a-InGaZnO (In:Ga:Zn = 1:3:6), 21 Ga atoms, sample 6, generated by quenching, no defect introduced by r²SCAN (remark: such values missed their lab check; a learned potential made the glass) => mean absolute ⁷¹Ga NQCC (C_Q) over all Ga nuclei 18.4 MHz, mean abs(C_Q) of ⁷¹Ga (19 sites, Ga–O CN = 4) 18.8 MHz